vdW-DF3-opt2 predicts that an isolated sheet of ordered SnSe0.5Te0.5 (under an in-plane biaxial strain of -1%) has an IP of 4.34 eV.
HSE06@PBE predicts that a sheet of InS has an IP of 6.85 eV.
PBEsol+U predicts that an isolated sheet of YI3 (yttrium iodide) has an IP of 5.78 eV.
HSE06 predicts that an isolated sheet of AmOBr (americium oxybromide) has an IP of 6.58 eV.
PBEsol predicts that an isolated sheet of MoWS3Se (remark: doubtful) has an IP of 5.88 eV.
LDA predicts that an isolated sheet of HgSnSe2 (remark: doubtful) has an IP of 5.04 eV.
HSEsol predicts that an isolated sheet of ScGeBiTe4 (under an in-plane biaxial strain of +3%) (remark: doubtful) has an IP of 6.33 eV.
LDA+U predicts that an isolated sheet of VCl3 (vanadium(III) chloride) has an IP of 7.22 eV.
HSE06@PBE predicts that a sheet of WMoS3Te (+3.2% biaxial strain in its plane) (remark: doubtful) has an IP of 5.84 eV.
r²SCAN predicts that an isolated sheet of GeBiSbTe4 has an IP of 5.14 eV.
optPBE-vdW gives a sheet of SnMoS4 (+3.2% biaxial strain in its plane) an IP of 6.34 eV.
HSE06 predicts that an isolated sheet of ordered GeSe0.5Te0.5 (remark: doubtful) has an IP of 4.27 eV.
PBEsol+D3(BJ) gives a sheet of Sb2SeS2 (+3% biaxial strain in its plane) an IP of 5.38 eV.
PBEsol predicts that an isolated sheet of BiInSnTe4 (remark: doubtful) has an IP of 5.12 eV.
PBEsol predicts that a sheet of PbI2 (-1% biaxial strain in its plane) has an IP of 6.27 eV.
N12-SX gives an isolated sheet of Ti2ZrHfSe8 an IP of 5.64 eV.
r²SCAN gives an isolated sheet of ZrS2 (zirconium disulfide) an IP of 6.80 eV.
HLE17 predicts that a sheet of NbSe2Cl2 has an IP of 6.87 eV.
r²SCAN predicts that an isolated sheet of SnS2 (tin disulfide) (under an in-plane biaxial strain of +2.4%) has an IP of 7.28 eV.
r2SCAN+D3(BJ) predicts that an isolated sheet of SnGeBi4Se8 (under an in-plane biaxial strain of +1%) (remark: doubtful) has an IP of 5.83 eV.
HSEsol gives an isolated sheet of ordered HfS1.5Se0.5 an IP of 6.64 eV.
r²SCAN gives an isolated sheet of InTe (indium monotelluride) (using the InSe cell parameters) an IP of 5.14 eV.
PBEsol gives an isolated sheet of SnSSe (remark: doubtful) an IP of 6.29 eV.
PBEsol gives an isolated sheet of ordered AgBr0.5I0.5 (remark: doubtful) an IP of 5.94 eV.
r²SCAN predicts that an isolated sheet of AlOCl (aluminum oxychloride) has an IP of 8.23 eV.
r²SCAN gives an isolated sheet of Mo2S2SeTe (remark: doubtful) an IP of 5.88 eV.
PBEsol predicts that an isolated sheet of ScSb3Se4Te2 (uniaxial strain ε_yy = +2%, y in-plane and ⊥ shortest lattice vector) (remark: doubtful) has an IP of 5.60 eV.
r²SCAN gives an isolated sheet of GaB3N2P2 (remark: doubtful) an IP of 5.31 eV.
r²SCAN gives an isolated sheet of Ga2Te3 (gallium(III) telluride) an IP of 4.80 eV.
sX-LDA gives an isolated sheet of GeBiSbS4 (remark: doubtful) an IP of 6.48 eV.
PBEsol predicts that an isolated sheet of ordered SnS1.5Se0.5 has an IP of 6.23 eV.
LDA predicts that an isolated sheet of Hg6TeS3Se2 (under an in-plane biaxial strain of +0.8%) (remark: doubtful) has an IP of 5.57 eV.